1. beta-Ga2O3 (space group No. 12), defect pair of a Hf substitutional on Ga and a Mg substitutional on Ga, charge +1, spin 1/2, on the Ga site with 6 O at a mean 2.00 Å and the Ga site with 6 O at a mean 2.00 Å, about C1 symmetry, nucleus: Hf with 6 O at 1.97 to 2.18 Å, part of the defect, 4.8 Å from the atom with the most spin: PBEsol on HSE06 geometries (remark: the isotropic part lacks core polarization) isotropic component of the ¹⁷⁷Hf hyperfine tensor -0.39 MHz, ¹⁷⁷Hf anisotropic hyperfine parameter b (A∥ = a + 2b) 0.00 MHz
2. A-La2O3, Zn substitutional on La, charge 0, spin 1/2, about Cs symmetry, nucleus: La with 7 O at 2.34 to 2.79 Å, 2.75 Å from the atom with the most spin, mean of 2 alike: HSE06 (remark: a lower, rearranged state exists; the isotropic part lacks core polarization) isotropic hyperfine constant a_iso of ¹³⁹La -14.6 MHz, anisotropic ¹³⁹La hyperfine coupling constant b (A∥ = a + 2b) -1.08 MHz